L12 AlNi₃, Zn_Ni center, 1-in-24 replacement by r2SCAN meta-GGA => unit-cell parameter a 3.535 Å, mean distance between the dopant and its 12 nearest neighbours 2.526 Å, atomic volume change ΔΩ/Ω0 0.708 %
Rh₂Cr₂C (space group R-3m, rhombohedral) by HSE06 hybrid DFT => calculated energy gap 0.00 eV
Al₂Cu₃NiHf₂ (space group P3m1, trigonal), (11-20) slab, 10.4-Å-thick slab by vdW-DF (remark: doubtful: it includes the strain energy of another functional's geometry) => specific surface energy 1.91 J/m^2
Pb₃Mg₂Se₃TeS (space group Imm2, orthorhombic) by r2SCAN meta-GGA => ρ 6.606 g/cm^3, ⟨dNN⟩ 2.849 Å, unit-cell parameter a 4.131 Å, unit-cell edge length b 6.127 Å, unit-cell parameter c 21.19 Å, average distance d_avg from Te to the 6 nearest atoms 3.110 Å
Zr3RhN (space group Cmcm), (110) surface, 6.2 Å film by DFT (PBEsol) => density of states N(E) averaged over approximately EF ± 0.2 eV 0.547 states/eV per atom
HgCdMg₂Se₄ (space group Cm, monoclinic), (010) slab, 8.6-Å-thick slab by DFT-LDA => calculated energy gap 1.58 eV
V₂Cu₃O₈ (space group P2₁/c, monoclinic), Li_Cu center (site 2 of 2), 1-in-6 replacement by PBEsol+DMFT (remark: not the ground state) => largest paramagnetic-state d-shell local moment at long times 0.934 μB, max. instantaneous d moment 1.009 μB
CdSr₂O₃ (space group P-3m1, trigonal), (10-10) slab, 12.3-Å-thick slab by HSE06 hybrid DFT => ⟨dNN⟩ 2.293 Å, film thickness (nucleus to nucleus) 11.32 Å, smallest interatomic separation 2.144 Å
AuPd₁₄Mn (space group P4/mmm, tetragonal), Ni_Pd center (site 3 of 5), 1-in-28 replacement by DFT (PBEsol) => unit-cell parameter a 5.483 Å, unit-cell parameter c 7.747 Å, mean distance between the dopant and its 12 nearest neighbours 2.710 Å, atomic volume change ΔΩ/Ω0 -0.716 %
PtSi, (110) film, thickness of about 8 Å, with substitution of the outermost Si by Al by HSE06 hybrid DFT => work function Φ 4.42 eV
AlFeMnMo (space group F-43m, cubic) by HSE06 hybrid DFT => calculated energy gap 0.00 eV
L10 VIr (space group P4/mmm), W substituting for V, 1 in 16 by HSE06 hybrid DFT => substitution energy 0.49 eV